r²SCAN+rVV10 gives trigonal LiSrAlSb₂ (space group No. 156) an average QTAIM charge of Li of 0.86 e, an average QTAIM charge of Sr of 1.41 e, an average QTAIM charge of Al of 1.61 e and an average QTAIM charge of Sb of -1.94 e.

DFT-r2SCAN gives tetragonal Y₂HfIr₄Ge₃ (space group No. 115) an average QTAIM charge of Y of 1.82 e, an average QTAIM charge of Hf of 1.62 e, an average QTAIM charge of Ir of -1.37 e and an average QTAIM charge of Ge of 0.07 e.

r²SCAN+U+rVV10 gives monoclinic Cr(BF₄)Cl (space group No. 12) an average QTAIM charge of Cr of 1.53 e, an average QTAIM charge of B of 2.53 e, an average QTAIM charge of Cl of -0.63 e and an average QTAIM charge of F of -0.85 e.

r²SCAN+rVV10 gives trigonal Pa(HPO₃)₂ (space group No. 164) an average QTAIM charge of Pa of 2.88 e, an average QTAIM charge of H of -0.57 e, an average QTAIM charge of P of 3.68 e and an average QTAIM charge of O of -1.52 e.

DFT-r2SCAN gives orthorhombic Pd₁₃Cu₃ (space group No. 38) an average QTAIM charge of Pd of -0.07 e and an average QTAIM charge of Cu of 0.29 e.

DFT-r2SCAN predicts that tetragonal YNiAl₅ (space group No. 123) has an average QTAIM charge of Y of 1.27 e, an average QTAIM charge of Ni of -3.46 e and an average QTAIM charge of Al of 0.44 e.

DFT-r2SCAN predicts that monoclinic Mn₂Pd₆Sb (space group No. 12) has an average QTAIM charge of Mn of 0.94 e, an average QTAIM charge of Pd of -0.37 e and an average QTAIM charge of Sb of 0.34 e.

DFT-r2SCAN gives orthorhombic Cs₄Zn₂PbSn (space group No. 38) an average QTAIM charge of Cs of 0.67 e, an average QTAIM charge of Zn of -0.25 e, an average QTAIM charge of Pb of -1.10 e and an average QTAIM charge of Sn of -1.07 e.